Simulation summary

W₂ZnCdO₈ (P2) was studied in PET-OMat-S (machine-learned potential), where its Voigt–Reuss–Hill shear modulus equals 40.62 GPa, its Hill-averaged Young's modulus equals 109.6 GPa, its ν (Hill average) equals 0.349, its aggregate compressional wave velocity VP equals 4.837 km s⁻¹, its transverse acoustic velocity vT in polycrystalline form equals 2.328 km s⁻¹ and its elastic-constant Debye temperature TD equals 336.3 K.
Al₃P₂As (I-4m2) was studied in r²SCAN, where its Voigt–Reuss–Hill shear modulus equals 49.81 GPa, its Hill-averaged Young's modulus equals 125.3 GPa, its C11 equals 162.5 GPa, its C12 equals 32.88 GPa and its C13 equals 63.50 GPa.
Within EAM (force field), AgCo₆ (P-3m1) is found to have a Voigt–Reuss–Hill shear modulus of 54.57 GPa, a Hill-averaged Young's modulus of 147.3 GPa, a C11 of 230.8 GPa, a C12 of 139.3 GPa, a C13 of 110.3 GPa and a C33 of 289.3 GPa.
Within PET-MAD-S 1.6 (machine-learned potential), AlYN₂ (R-3m) is found to have a Voigt–Reuss–Hill shear modulus of 106.2 GPa, a Hill-averaged Young's modulus of 267.9 GPa, a C11 of 342.3 GPa, a C12 of 124.2 GPa, a C13 of 80.85 GPa and a C33 of 426.7 GPa.
TaLaMg₂O₆ (R-3) was studied in MACE-MPA-0+D3(BJ) (machine-learned potential), where its Voigt–Reuss–Hill shear modulus equals 77.04 GPa, its Hill-averaged Young's modulus equals 197.6 GPa, its C11 equals 272.1 GPa, its C12 equals 115.0 GPa, its C13 equals 85.11 GPa and its C33 equals 250.6 GPa.
Within r²SCAN, MgS (F-43m) is found to have a Voigt–Reuss–Hill shear modulus of 21.12 GPa, a Hill-averaged Young's modulus of 56.72 GPa, a C11 of 75.24 GPa, a C12 of 52.55 GPa and a C44 of 31.99 GPa.
V₅W₂N₇ (P-6m2) was studied in PET-OMat-S (machine-learned potential), where its Voigt–Reuss–Hill shear modulus equals 223.4 GPa, its Hill-averaged Young's modulus equals 551.6 GPa, its C11 equals 645.9 GPa, its C12 equals 180.5 GPa, its C13 equals 170.8 GPa and its C33 equals 790.1 GPa.
Within LDA, Zn₂SSe (P3m1) is found to have a Voigt–Reuss–Hill shear modulus of 29.07 GPa, a Hill-averaged Young's modulus of 77.42 GPa, a C11 of 117.4 GPa, a C12 of 60.47 GPa and a C13 of 48.22 GPa.
Within PBE, Ga₃PAs₂ (P3m1) (on the lattice of In3PAs2) (remark: doubtful) is found to have a Voigt–Reuss–Hill shear modulus of 27.21 GPa, a Hill-averaged Young's modulus of 53.40 GPa, a C11 of 54.28 GPa, a C12 of 0.68 GPa, a C13 of -3.35 GPa and a C33 of 57.89 GPa.
Within PET-OMat-S (machine-learned potential), MnCdS₂ (Cm) is found to have a Voigt–Reuss–Hill shear modulus of 15.77 GPa, a Hill-averaged Young's modulus of 43.26 GPa, a ν (Hill average) of 0.372, an aggregate compressional wave velocity VP of 4.397 km s⁻¹, a transverse acoustic velocity vT in polycrystalline form of 1.986 km s⁻¹ and an elastic-constant Debye temperature TD of 231.0 K.
alpha-GeSe (Pnma) was studied in LDA, where its Voigt–Reuss–Hill shear modulus equals 24.99 GPa, its Hill-averaged Young's modulus equals 62.14 GPa and its ν (Hill average) equals 0.243.
Within PET-OMat-S (machine-learned potential), Ni₅IrFeMn (Pmm2) is found to have a Voigt–Reuss–Hill shear modulus of 95.40 GPa, a Hill-averaged Young's modulus of 241.8 GPa, a ν (Hill average) of 0.267, an aggregate compressional wave velocity VP of 5.318 km s⁻¹, a transverse acoustic velocity vT in polycrystalline form of 2.998 km s⁻¹ and an elastic-constant Debye temperature TD of 437.8 K.